We ran RPBE on r²SCAN geometries on dissolved Ti in CuAl2 in I4/mcm (rich limits set by the pure elements or spontaneous vacancies, ignoring other compounds) (remark: the same calculation in r2SCAN missed its lab check) and found that its equilibrium activation energy of diffusion by Al vacancies, from its most stable site (Cu-rich) is 1.67 eV and its equilibrium activation energy of diffusion by Al vacancies, from its most stable site (Al-rich) is 1.90 eV.

We ran r2SCAN on dissolved Ir in TiAl3 in I4/mmm (rich limits set by the pure elements or spontaneous vacancies, ignoring other compounds) (remark: this method missed its lab check; this route is in doubt) and found that its equilibrium activation energy of diffusion by Al vacancies, from its most stable site (Ti-rich) is 3.10 eV and its equilibrium activation energy of diffusion by Al vacancies, from its most stable site (Al-rich) is 4.84 eV.